First-principles data

## TiMnLa₂S₆ in Fm3̄m
MACE-MPA-0 (machine-learned potential) results
remark: without LO-TO splitting
highest Γ-point phonon frequency: 365 cm-1

## PbMg2Se3 in P-3m1
GGA-PBE results
remark: without LO-TO splitting
highest Γ-point phonon frequency: 286 cm-1

## ordered In₀.₅Ga₀.₅N in P3m1, +1.5% biaxial strain parallel to (101̄0)
GGA-PBE results
remark: without LO-TO splitting
highest Γ-point phonon frequency: 599 cm-1

## Zn₄HgS₄Se in R3m
Stillinger-Weber (force field) results
remark: without LO-TO splitting
highest Γ-point phonon frequency: 458 cm-1